First-principles data

| Crystal | Symmetry | Case | Theory | Result |
|---|---|---|---|---|
| monoclinic GaInO4Zn | P2/m, monoclinic | Zn_Ga-Zn_Ga pair, Ga and Zn ordered in rows, charge +1, spin 3/2, about Cs symmetry, nucleus: Zn with 5 O at 1.96 to 2.07 Å, part of the defect, 2.0 Å from the atom with the most spin | hybrid DFT (HSE06) | eQV_zz/h (⁶⁷Zn) -24.8 MHz; quadrupolar asymmetry parameter ηQ 0.14; N↑ − N↓ in the atom's Voronoi cell -0.011 electrons; atomic s spin population ρs (PAW sphere) -0.010 electrons; p-projected spin magnetization within the atom's PAW sphere -0.014 electrons; Nd↑ − Nd↓ in the atom's PAW sphere 0.012 electrons |
| CO adsorbed on the α-cristobalite SiO2 (101) surface (4.9 single silanols nm⁻²) | - | coverage 0.61 per nm², intact | r2SCAN+rVV10 | minimum nonbonded C(ads)···H(surf) distance 2.26 Å; largest adsorption-induced change in C-O bond length -0.002 Å |